First-principles data

Task: estimate the DD-PBE0 on HSE06 geometries result for P on Si's site next to interstitial H in Si2N2O (Cmc21) (charge +1, spin 1/2, about C1 symmetry, nucleus: N with 3 Si at 1.71 to 1.74 Å, 2.54 Å from the atom with the most spin) (remark: this charge is never the stable one).
Answer: isotropic hyperfine parameter A_iso of ¹⁴N 6.40 MHz, axial part b of the ¹⁴N hyperfine interaction (A∥ = a_iso + 2b) 1.96 MHz, ¹⁴N nuclear quadrupole coupling constant -2.29 MHz and Voronoi spin population of the atom 0.031 electrons

Q: What does r²SCAN give for polar orthorhombic (Pca21) ZrO2 with Pr on 6.25% of the cation sites and compensating vacancies on 1.56% of the O sites (stress-free, Zr30Pr2O63 SQS supercell, one configuration) (remark: not checked against measurements)?
A: The bulk modulus (Voigt–Reuss–Hill average) is 191 GPa and the Hill-averaged shear modulus is 95 GPa.